## ordered Al0.5Ga1.5O3 (Cm), (001) plane strained biaxially by +1.5%, remaining dimensions unchanged
PBEsol results
nearest-neighbor distance averaged over all atoms: 1.871 Å
shortest bond length from O to its first coordination sphere: 1.843 Å
maximum first-shell O–neighbour separation r_max: 2.096 Å

## L12 VIr3, with the lattice vectors of VPt3
PBEsol results
nearest-neighbor distance averaged over all atoms: 2.735 Å
mean Ir-site bond distance (CN = 12): 2.735 Å

## ordered GeS0.5Se0.5, 2D sheet, with the lattice vectors of Sn2SSe
PBEsol results
nearest-neighbor distance averaged over all atoms: 2.422 Å
distance between the outermost atomic planes: 2.439 Å
avg. 1NN shell distance (Ge site): 2.734 Å

## CdHgBr2I2 (P-4m2), (001) plane strained biaxially by +3%, remaining dimensions unchanged
PBE+D3(BJ) results
nearest-neighbor distance averaged over all atoms: 2.762 Å
shortest bond length from Cd to its first coordination sphere: 2.828 Å
maximum first-shell Cd–neighbour separation r_max: 2.828 Å

## TiVPbS6, 2D sheet, with the lattice vectors of TiVSnS6
PBEsol results
nearest-neighbor distance averaged over all atoms: 2.360 Å
distance between the outermost atomic planes: 3.342 Å
mean Pb-site bond distance (CN = 6): 2.705 Å

## KScSn2O6 (Amm2), with the lattice vectors of KScTi2O6
r2SCAN results
nearest-neighbor distance averaged over all atoms: 2.028 Å
mean Sn-site bond distance (CN = 6): 1.971 Å

## MoReS4, sheet, +1.6% biaxial strain in its plane
PBE results
nearest-neighbor distance averaged over all atoms: 2.396 Å
distance between the outermost atomic planes: 3.185 Å
shortest bond length from S to its first coordination sphere: 2.381 Å
maximum first-shell S–neighbour separation r_max: 2.472 Å

## Ge4SSe2Te (Pm), -2.25% [010] uniaxial strain, lateral dimensions fixed
rev-vdW-DF2 results
nearest-neighbor distance averaged over all atoms: 2.559 Å
shortest bond length from S to its first coordination sphere: 2.442 Å
maximum first-shell S–neighbour separation r_max: 2.502 Å